Simulation summary

PET-MAD-S 1.6 (machine-learned potential) run on In5GaN2P2As2 in P1 finished: K_0 = 79 GPa
DFT-PBEsol run on GeSn2SiO8 in Cmm2 finished: K_0 = 218 GPa